Calculated properties

Q: What does CCSD(T)-corrected RPA+rSE//r2SCAN+rVV10 give for MeNH2 adsorbed on α-cristobalite SiO2(101) with 2.4 OSiMe3 and 2.4 OH per nm² (coverage 0.61 per nm², intact) (remark: not checked against measurements; distant slab atoms move, so it may depend on the cell's size; one of several forms of this termination)?
A: The E_slab+ads − E_slab − E_ads,free is -0.74 eV.

Task: estimate the rev-vdW-DF2//r2SCAN+rVV10 result for pyrrolidine adsorbed on hydroxylated α-Al2O3(0001), with 15.3 bridging OH per nm² (coverage 0.73 per nm², intact) (remark: not checked against measurements).
Answer: E_slab+ads − E_slab − E_ads,free -0.67 eV

Task: estimate the ωB97M-V//r2SCAN+rVV10 result for Pt(MeCp)Me3 adsorbed on hydroxylated monoclinic HfO2(-111), with 2.3 terminal OH and 2.3 bridging OH per nm² (coverage 0.76 per nm², intact) (remark: not checked against measurements).
Answer: E_slab+ads − E_slab − E_ads,free -1.09 eV

Q: What does rev-vdW-DF2//r2SCAN+rVV10 give for H2O on an unpassivated rutile TiO2(110) surface (coverage 0.87 per nm², intact) (remark: depends on the slab's thickness)?
A: The E_slab+ads − E_slab − E_ads,free is -0.97 eV.

Task: estimate the rev-vdW-DF2//r2SCAN+rVV10 result for AlMe2(OiPr) adsorbed on bare Si(100), with buckled dimers (p(2×2)) (coverage 0.85 per nm², intact) (remark: the same calculation in r2SCAN+rVV10 missed its lab check; counts from the monomer, though the vapour can be largely dimers; at best metastable, as a reacted form is lower in r2SCAN+rVV10).
Answer: E_slab+ads − E_slab − E_ads,free -2.54 eV

Q: What does rev-vdW-DF2//r2SCAN+rVV10 give for HfCl4 on an initially clean (100) surface of MgO (coverage 0.71 per nm², intact) (remark: not checked against measurements; a bond of the surface opens)?
A: The E_slab+ads − E_slab − E_ads,free is -2.03 eV.

Q: What does rev-vdW-DF2 give for O2 on the Si-terminated tetragonal MoSi2(112) surface at an initial O coverage of 7.3 atoms/nm² (1.24 nm² cell) (remark: this method missed its lab check on clean surfaces; the surface itself rearranges; the layer rearranges into a lower form than its reference; an adsorbed state may be short-lived; it may split as it lands; the layer has a lower arrangement that the search missed; may include a further rebuilding of the surface)?
A: The chemisorption or physisorption energy (negative if bound) is -3.67 eV.

Q: What does ωB97M-V//r2SCAN+rVV10 give for HfI4 adsorbed on 4H-SiC(0001), with one OH on each top Si atom (coverage 1.02 per nm², intact) (remark: not checked against measurements; an idealized termination)?
A: The E_slab+ads − E_slab − E_ads,free is -1.11 eV.

Task: estimate the r2SCAN+rVV10 result for W(NtBu)2(NMe2)2 adsorbed on bare Cu(111) (coverage 0.67 per nm², intact) (remark: this method missed its lab check).
Answer: E_slab+ads − E_slab − E_ads,free -1.79 eV

Task: estimate the optB88-vdW//rev-vdW-DF2 result for HN(CH3)2 adsorbed on the Al/Co termination of CoAl(110) (remark: the same calculation in rev-vdW-DF2 missed its lab check).
Answer: chemisorption or physisorption energy (negative if bound) -1.10 eV and reaction energy to form it from the gases CH4, NH3 and H2 0.78 eV

Task: estimate the r2SCAN+rVV10 result for MoOCl4 adsorbed on TiN(111), with a full layer of O in the places of the next N (coverage 1.08 per nm², intact) (remark: not checked against measurements; an idealized termination; a bond of the surface opens).
Answer: E_slab+ads − E_slab − E_ads,free -1.95 eV

Q: What does r2SCAN+rVV10 give for acetic acid adsorbed on GaN(0001), with OH on three in four of the top Ga atoms and H2O on the rest (coverage 0.95 per nm², intact) (remark: not checked against measurements; the slab has an unscreened polarization field; the surface is metastable, as it has a lower form)?
A: The E_slab+ads − E_slab − E_ads,free is -0.86 eV.